Simulation summary

We ran HSE06 on CaTiCl6 (space group R-3) and found that its theoretical smallest direct gap is 3.507 eV, its shear modulus (Hill average) is 12.18 GPa, its Young's modulus (Hill average) is 29.34 GPa, its elastic constant C11 is 29.83 GPa, its elastic constant C12 is 2.66 GPa and its elastic constant C13 is 12.94 GPa.

We ran PET-OMat-S (machine-learned potential) on Co3Mn2Ru2Ni (space group P-4m2, tetragonal) (remark: without LO-TO splitting) and found that its highest zone-center phonon is 247 cm⁻¹.

When TaPd2Ni (space group I4/mmm, tetragonal) is calculated with r²SCAN, the lowest optical phonon at the zone centre (negative if imaginary) is 131.2 cm⁻¹.

We ran PBEsol+DMFT on NiCo6Ag (space group P4/mmm) (at 9 GPa) and found that its largest lasting moment of a d shell in the paramagnet is 1.254 μB, its largest instantaneous moment of a d shell is 1.741 μB and its mass enhancement of the quasiparticles is 2.980.

When Pb3SnMgTe5 (space group R3m, rhombohedral) (uniaxial strain ε = -1% along [11-20]) is calculated with r²SCAN, the lattice constant a is 4.513 Å, the lattice constant c is 55.75 Å, the density is 7.150 g/cm³, the mean distance to the nearest neighbour is 3.156 Å, the shortest distance from Mg to its first shell of neighbours is 3.012 Å and the longest distance from Mg to its first shell of neighbours is 3.103 Å.

When BaCuTeF (space group P4/nmm, tetragonal) is calculated with r²SCAN+D3(BJ), the hole mass (harmonic mean over directions) is 0.562 m_e.

We ran r²SCAN on CaMgAg4Si2S8 (space group Amm2, orthorhombic) and found that its electron effective mass is 0.28 electron masses.

When Sc4SnSe3 (space group Cmmm, orthorhombic) is calculated with r²SCAN+SOC, the density of states within about 0.2 eV of the Fermi level is 0.452 states/eV per atom.

We ran r²SCAN on YCrFeCoC (space group Pmmm, orthorhombic) (-3% (001) biaxial strain) and found that its magnetic moment is 0.77 μB per atom.

When V4Co (space group Fmmm, orthorhombic) (under 12 GPa pressure) is calculated with HISS, the theoretical band gap is 0.00 eV.

We ran PBEsol on Fe4Ni5 (space group I4/m, tetragonal) and found that its theoretical band gap is 0.00 eV.

We ran LDA on Mg2MoInO6 (space group R3, rhombohedral) (-1% (0001) biaxial strain) and found that its largest spin moment on one atom is 0.689 μB.

We ran HSE06 on Ir3Rh3Al2 (space group Pmmm, orthorhombic) (remark: without LO-TO splitting) and found that its highest zone-center phonon is 295 cm⁻¹.

When a 2D form of BiSbTe3 (uniaxial strain of +1% parallel to the shortest primitive vector) is calculated with PBEsol, the theoretical smallest direct gap is 1.023 eV.

We ran r²SCAN on Sr4Ga6O12S (space group I-43m, cubic) and found that its onset of strong absorption (10 per μm) is 4.641 eV, its reflectance at 589 nm is 7.708 %, its refractive index at 589 nm is 1.769, its extinction coefficient at 589 nm is 0.000, its refractive index at 193 nm is 1.750 and its extinction coefficient at 193 nm is 0.439.

We ran PET-MAD-S 1.6 (machine-learned potential) on Cu2BiSbS2Cl4 (space group Amm2, orthorhombic) (remark: without LO-TO splitting) and found that its highest zone-center phonon is 306 cm⁻¹.

When ScZr8 (space group P6/mmm, hexagonal) is calculated with MACE-MPA-0 (machine-learned potential), the volume is 23.2 Å³ per atom.

We ran PET-OMat-S (machine-learned potential) on TaWIr3Co3 (space group Amm2, orthorhombic) and found that its shear modulus (Hill average) is 148.5 GPa, its Young's modulus (Hill average) is 379.1 GPa, its Poisson's ratio (Hill average) is 0.277, its longitudinal speed of sound in a polycrystal is 5.302 km/s, its transverse speed of sound in a polycrystal is 2.946 km/s and its elastic Debye temperature is 409.5 K.

When Zr2IrCo (space group R-3m, rhombohedral) (shear strain of +1.5% between the [110] and [001] directions) is calculated with PBEsol, the density of states within about 0.4 eV of the Fermi level is 0.756 states/eV per atom, the largest spin moment on one atom is 1.127 μB, the energy relative to the unstrained cell is 0.699 meV/atom and the shear stress is 0.861 GPa.

We ran r²SCAN on Co5Ga3 (space group Cmmm) and found that its magnetic moment is 0.76 μB per atom.

We ran MS-PBEl on IrNi5 (space group C2/m, monoclinic) (uniaxial strain ε = +1.6% along [001]) and found that its theoretical band gap is 0.00 eV.

We ran LDA on MoTlBr6 (space group Fm-3m, cubic) and found that its density of states within about 0.2 eV of the Fermi level is 0.948 states/eV per atom, its spin polarisation near the Fermi level is 94.85 % and its largest spin moment on one atom is 0.759 μB.

We ran HSE06 on Ca6W2N6O (space group R-3) and found that its theoretical band gap is 2.11 eV.

We ran r²SCAN+SOC on Cd4SnTe5 (space group R-3m, rhombohedral) (remark: doubtful: it includes the strain energy of another functional's geometry) and found that its formation energy is -0.38 eV per atom.